First-principles data

RPBE//r2SCAN+rVV10 run on clean (111) surface of copper, inhibitor layer of iodoethane (bound by EtI → C2H5* + I*), 1.48 nm² cell (remark: r2SCAN+rVV10 missed its lab check on layers' densities and losses) finished: reaction energy per added molecule (from 0 to 0.7 per nm²) = -0.12 eV, reaction energy per added molecule (from 0.7 to 1.3 per nm²) = -0.09 eV, reaction energy per added molecule (from 1.3 to 2 per nm²) = -0.14 eV, reaction energy per added molecule (from 2 to 2.7 per nm²) = 0.03 eV, reaction energy per added molecule (from 2.7 to 3.4 per nm²) = 1.62 eV
RPBE//r2SCAN+rVV10 run on clean (110) surface of molybdenum, inhibitor layer of (dimethylamino)trimethylsilane (bound by SiMe3(NMe2) → SiC5H14N* + ½ H2), 1.54 nm² cell (remark: r2SCAN+rVV10 missed its lab check on layers' densities and losses) finished: reaction energy per added molecule (from 0 to 0.7 per nm²) = 0.32 eV, reaction energy per added molecule (from 0.7 to 1.3 per nm²) = 0.72 eV, reaction energy per added molecule (from 1.3 to 2 per nm²) = 0.80 eV, reaction energy per added molecule (from 2 to 2.6 per nm²) = 2.22 eV
HSE06-D3(BJ)//r2SCAN+rVV10 run on a-Al2O3 with an OH site density of 7.2 sites/nm², inhibitor layer of hexanethiol (bound by HexSH + OH* → C6H13S* + H2O), 1.11 nm² cell (remark: r2SCAN+rVV10 missed its lab check on layers' densities and losses; one patch of a glass that a learned potential made; the slab has a lower form) finished: reaction energy per added molecule (from 0 to 0.9 per nm²) = -0.36 eV, reaction energy per added molecule (from 0.9 to 1.8 per nm²) = -0.27 eV, reaction energy per added molecule (from 1.8 to 2.7 per nm²) = -0.26 eV, reaction energy per added molecule (from 2.7 to 3.6 per nm²) = -0.09 eV, reaction energy per added molecule (from 3.6 to 4.5 per nm²) = -0.33 eV, reaction energy per added molecule (from 4.5 to 5.4 per nm²) = 0.66 eV
optB88-vdW on rev-vdW-DF2 geometries run on bare monoclinic HfO2(-111), ordered monolayer of the sulfonic acid C18H38O3S (R-SO3H → RSO3* + H*, R = octadecyl, H* on a surface anion) (remark: not checked against measurements; a small difference, which magnifies errors) finished: reaction energy per added molecule (on going from 2.29 to 4.58 per nm², negative if favourable) = -3.6 eV
optB88-vdW//r2SCAN+rVV10 run on a-SiO2 with an OH site density of 4.1 sites/nm², inhibitor layer of 1,2,4-triazole (bound by triazole + OH* → C2H2N3* + H2O), 1.45 nm² cell (remark: r2SCAN+rVV10 missed its lab check on layers' densities and losses; one patch of a glass that a learned potential made; the slab has a lower form; this layer may not form) finished: reaction energy per added molecule (from 0 to 0.7 per nm²) = -0.01 eV, reaction energy per added molecule (from 0.7 to 1.4 per nm²) = 0.56 eV, reaction energy per added molecule (from 1.4 to 2.1 per nm²) = 0.22 eV, reaction energy per added molecule (from 2.1 to 2.8 per nm²) = 0.56 eV
optB88-vdW//r2SCAN+rVV10 run on a-Ta2O5 with an OH site density of 4.7 sites/nm², inhibitor layer of bis(dimethylamino)dimethylsilane (bound by SiMe2(NMe2)2 + H* → SiC4H12N* + C2H7N), 1.27 nm² cell (remark: r2SCAN+rVV10 missed its lab check on layers' densities and losses; one patch of a glass that a learned potential made; the slab has a lower form) finished: reaction energy per added molecule (from 0 to 0.8 per nm²) = -1.72 eV, reaction energy per added molecule (from 0.8 to 1.6 per nm²) = -1.63 eV, reaction energy per added molecule (from 1.6 to 2.4 per nm²) = -1.16 eV, reaction energy per added molecule (from 2.4 to 3.1 per nm²) = -0.93 eV, reaction energy per added molecule (from 3.1 to 3.9 per nm²) = 0.54 eV
optB88-vdW on rev-vdW-DF2 geometries run on adsorbate-free monoclinic WO3(001) surface, ordered monolayer of the carboxylic acid C11H5F17O2 (R-COOH → RCOO* + H*, R = 1H,1H,2H,2H-perfluorodecyl, H* on a surface anion) (remark: not checked against measurements; a small difference, which magnifies errors; at one density or more, protons moved, so the layer isn't quite the equation's product) finished: reaction energy per added molecule (on going from 1.84 to 3.69 per nm², negative if favourable) = -2.7 eV
optB88-vdW//r2SCAN+rVV10 run on clean (110) surface of tungsten, inhibitor layer of hexamethyldisilazane (bound by SiMe3(NHSiMe3) → Si2C6H18N* + ½ H2), 1.48 nm² cell (remark: r2SCAN+rVV10 missed its lab check on layers' densities and losses; a molecule has in effect broken) finished: reaction energy per added molecule (from 1.3 to 2 per nm²) = -1.24 eV
HSE06-D3(BJ)//r2SCAN+rVV10 run on amorphous Si3N4 with 4.3×10¹⁴ cm⁻² NH2 and 4.3×10¹⁴ cm⁻² NH, inhibitor layer of butanethiol (bound by BuSH + NH2* → C4H9S* + NH3), 1.16 nm² cell (remark: r2SCAN+rVV10 missed its lab check on layers' densities and losses; one patch of a glass that a learned potential made; the slab has a lower form; this layer may not form) finished: reaction energy per added molecule (from 0 to 0.9 per nm²) = -0.52 eV, reaction energy per added molecule (from 0.9 to 1.7 per nm²) = -0.53 eV, reaction energy per added molecule (from 1.7 to 2.6 per nm²) = -0.56 eV, reaction energy per added molecule (from 2.6 to 3.4 per nm²) = -0.08 eV
optB88-vdW//r2SCAN+rVV10 run on bare C54-phase TiSi2(001), inhibitor layer of (dimethylamino)trimethylsilane (bound by SiMe3(NMe2) → SiC3H9* + C2H6N*), 1.57 nm² cell (remark: r2SCAN+rVV10 missed its lab check on layers' densities and losses; the slab has a lower form) finished: reaction energy per added molecule (from 0 to 0.6 per nm²) = -1.39 eV
r2SCAN+rVV10 on rev-vdW-DF2 geometries run on bare Cu2O(111), ordered monolayer of the amine C12H27N (R-NH2 → RNH2*, R = dodecyl) (remark: not checked against measurements; a non-stoichiometric surface may be more stable; a small difference, which magnifies errors; at one density or more, not every molecule is bonded to the surface; at one density or more, includes a rearrangement of the surface) finished: reaction energy per added molecule (on going from 3.23 to 4.84 per nm², negative if favourable) = -1.7 eV
r2SCAN+rVV10 run on a-TiO2 with an OH site density of 4.1 sites/nm², inhibitor layer of butylphosphonic acid (bound by BuPO3H2 + OH* → PC4H10O3* + H2O), 1.46 nm² cell (remark: this method missed its lab check on layers' densities and losses; one patch of a glass that a learned potential made) finished: reaction energy per added molecule (from 0 to 0.7 per nm²) = -1.54 eV, reaction energy per added molecule (from 0.7 to 1.4 per nm²) = -1.25 eV, reaction energy per added molecule (from 1.4 to 2 per nm²) = -1.10 eV, reaction energy per added molecule (from 2 to 2.7 per nm²) = -1.54 eV, reaction energy per added molecule (from 2.7 to 3.4 per nm²) = -1.02 eV, reaction energy per added molecule (from 3.4 to 4.1 per nm²) = 0.00 eV
r2SCAN+rVV10 on rev-vdW-DF2 geometries run on unfunctionalized TiN(100), ordered monolayer of the phosphonic acid C12H27O3P (R-PO(OH)2 → RPO3* + H2, R = dodecyl) (remark: not checked against measurements; a small difference, which magnifies errors) finished: reaction energy per added molecule (on going from 3.20 to 3.74 per nm², negative if favourable) = -2.2 eV, reaction energy per added molecule (on going from 3.74 to 4.48 per nm², negative if favourable) = -3.0 eV
BEEF-vdW on rev-vdW-DF2 geometries run on pristine (0001) facet of Ru, ordered monolayer of the thiol C12H26S (R-SH → RS* + ½ H2, R = dodecyl) (remark: not checked against measurements; a small difference, which magnifies errors) finished: reaction energy per added molecule (on going from 3.97 to 4.54 per nm², negative if favourable) = -2.2 eV, reaction energy per added molecule (on going from 4.54 to 5.29 per nm², negative if favourable) = -3.7 eV